Simulation summary

Crystal, System, Theory, Remark, EA [eV]
BP, free-standing 2D crystal, DFT-PBEsol, -, 4.29
SnO2, free-standing 2D crystal, optB88-vdW, -, 6.52
HfSSe, sheet, HSE06@PBE, -, 4.61
GeSe, free-standing 2D crystal, HSE06@PBE, doubtful, 3.55
BiInBr6, "free-standing 2D crystal, +4.8% in-plane biaxial strain", DFT-PBE, -, 4.27
ScCl3, free-standing 2D crystal, DFT-HSE06, -, 3.65
Sc2Te3, free-standing 2D crystal, DFT-PBEsol, -, 4.82
Bi2Te3, free-standing 2D crystal, LAK, -, 4.37